Simulation summary

When Ag3Sb in P-6m2 is calculated with r2SCAN (remark: doubtful: it includes the strain energy of another functional's geometry), the ΔE relative to Pmmn is 126.5 meV/atom.
When TiNb in Cmmm, No. 65 is calculated with LDA (VWN) (remark: doubtful: it includes the strain energy of another functional's geometry), the ΔE relative to Pmmn is -77.30 meV/atom.
We ran optB88-vdW on Nb2O5 in P2/m and found that its ΔE relative to Pmmn is 19.98 meV/atom.